First-principles data

| formula | symmetry | case | functional | remark | configurational energy (Fm-3m ordering taken as zero) [meV atom⁻¹] |
|---|---|---|---|---|---|
| Fe6PtNi | #123 | P4/mmm ordering, 33% unlike pairs | PET-OMat-S (machine-learned potential) | doubtful: it relaxed to a cell whose proportions differ from the given one's by over 8% | -14.61 |
| Pt6AlIn | #123 | P4/mmm ordering, 67% unlike pairs | LAK | doubtful: it includes the strain energy of another functional's geometry | -14.69 |
| Co2MnGa | #123 | P4/mmm ordering, 33% unlike pairs | SOGGA | doubtful: it includes the strain energy of another functional's geometry | 82.80 |
| Ba2RuNbO6 | #123 | P4/mmm ordering, 33% unlike pairs | PET-OMat-S (machine-learned potential) | - | 38.40 |